Simulation summary

P replacing Ni at the coincidence heterointerface of NiAl(110) and the Si-terminated (111) face of 3C-SiC, lowest-energy site, one solute atom per 1.16 nm², 10:14 surface unit cell match, twist angle 10.9°, SiC strain 1.4% and -0.6% by r²SCAN (remark: an idealized interface, with no sites tried inside the SiC) => Hirshfeld magnetic moment on the P solute atom 0.00 Bohr magnetons